PBEsol gives a (010) slab of Hg2ZnS3 [Cmc21] (slab thickness = 7.0 Å) a calculated band gap of 1.08 eV.
HSE06 gives the (010) surface of TiCo2NiSi2 [P21/m] (3.6 Å film) a calculated band gap of 0.00 eV.
TPSS gives a (010) slab of SrN6 [Fddd] (slab thickness = 8.6 Å) a calculated band gap of 3.72 eV.
HSEsol predicts that a (010)-oriented film of Ag2AlF5 (thickness t ≈ 14 Å (ordered-cell indices), Br substitution at the outermost F sites) has a calculated band gap of 1.69 eV.
vdW-DF3-opt1 gives V8Au2AlSiB4 [Imm2] a calculated band gap of 0.00 eV.
r2SCAN predicts that a (100) slab of CuInSn [P4/nmm] (slab thickness = 6.7 Å) has a calculated band gap of 0.00 eV.
HSE12 gives a (101) slab of Nb5VW4 [P4/mmm] (slab thickness = 9.4 Å) a calculated band gap of 0.00 eV.
r2SCAN gives a (100) slab of Ta2AlO6 [P42/mnm] (slab thickness = 9.3 Å) a calculated band gap of 0.96 eV.